| formula | symmetry | theory | remark | mixing enthalpy with respect to P21/m AsSBr and P21/m AsSeBr [meV/atom] |
|---|---|---|---|---|
| As4SeS3Br4 | Cm | rVV10 | doubtful: the cell and its end members may not have kept one structure | 1.059 |